compound & symmetry & case & theory & remark & result & experiment \\
\hline
monoclinic Pd$_{11}$Ag$_{24}$Te & Cm, #8 & dilute Te solute & DFT (r2SCAN) & with the Te on Ag & heat of solution of the dopant 0.00 eV; heat of solution of the dopant at saturation 0.89 eV; change of volume by one atom of the dopant 8.3 Å³; binding energy of the dopant with a vacancy 0.76 eV & - \\
Hf2TaNbC4 & R-3m & dilute Cu solute & DFT (r2SCAN) & - & heat of solution of Cu 3.06 eV; heat of solution of Cu at saturation 3.06 eV; change of volume by one atom of Cu 8.7 Å³; excess of the heat at saturation over that from the element 0.00 eV & - \\
orthorhombic Te$_2$SO$_7$ & Pmn2$_1$, #31 & - & hybrid DFT (HSE06) & - & theoretical least direct gap 4.98 eV & - \\
cubic Li$_3$GdN$_2$ & Ia$\bar{3}$, #206 & - & r²SCAN+rVV10 & - & volume 12.0 Å³/atom & - \\
tetragonal Li$_2$ZnSiTe$_4$ & I$\bar{4}$, #82 & - & r²SCAN+rVV10 & - & magnetic moment 0.00 μB/atom & - \\
LiCuO2 & R-3m & (10-14) surface & r²SCAN+U+rVV10 & - & work function 5.58 eV & - \\
(101)-oriented tetragonal RhPt$_4$ surface & I4/m, #87 & - & DFT (r2SCAN) & - & surface energy 2.14 J/m2 & - \\
orthorhombic cesium hydrogen selenide & Pnna, #52 & - & hybrid DFT (HSE06) & - & formation energy -0.79 eV/atom & CsSeH (Pm-3m): formation enthalpy -36.7 kcal/mol (298 K) \\